According to rev-vdW-DF2, monoclinic Mn2P2As3BrCl2 in Cm, monoclinic has a mean nearest-neighbour (NN) distance of chlorine for a coordination number of 2 of 2.444 Å and a mean nearest-neighbour (NN) distance of bromine for a coordination number of 2 of 2.593 Å. According to r2SCAN+D3(BJ), monoclinic ordered BeBr0.5Cl1.5 in Cm, monoclinic has a mean nearest-neighbour (NN) distance of chlorine for a coordination number of 2 of 2.026 Å.